## ordered Si0.25Ge0.75N (Pm, #6)
r²SCAN results
mean atomic volume: 14.0 Å³/atom

## CaLaRhPd (C2, #5)
r²SCAN results
electronic density of states near the Fermi level (within about 0.4 eV): 0.349 states/eV per atom
maximum zone-centre vibrational frequency of the computational cell: 186.8 cm^-1

## Cu2Zn3O5 (R3m, #160)
GGA-PBEsol results
electronic density of states near the Fermi level (within about 0.2 eV): 0.555 states/eV per atom

## GeSbSe3 (R-3)
HISS+SOC results
calculated min. direct gap: 0.401 eV

## B4P2AsSb (Pmm2)
GGA-PBEsol results
effective mass of electrons: 0.30 m0

## AuCuS (Cmcm, #63), lattice parameters set to AgCuS values
GGA-PBEsol results
lowest optical phonon frequency at Γ (imaginary shown as negative): 42.05 cm^-1

## CsMg4PAs2 (P4/mmm, #123)
vdW-DF-cx results
formation energy: -0.73 eV per atom

## SnGe (P-3m1), at 1 GPa
HSE results
calculated bandgap: 0.00 eV

## Li2TlAsI6 (R-3)
evGW0@r2SCAN results
calculated min. direct gap: 3.284 eV

## Sc2SiGeO7 (Cm, #8), -0.75% isotropic strain within the (001) plane
GGA-PBEsol results
strain energy: 0.760 meV atom⁻¹
average in-plane normal stress (+ tensile, − compressive): -1.371 GPa

## HfTi2C2N (P3m1, #156)
PET-OMat-S (machine-learned potential) results
compression modulus: 247 GPa

## beta-NaFeO2-type MgSiN2, +1.5% isotropic strain within the (100) plane
GGA-PBEsol results
calculated bandgap: 3.88 eV
expt.: unstrained MgSiN2 (Pna21): band gap 5.6 eV (X-ray emission and absorption)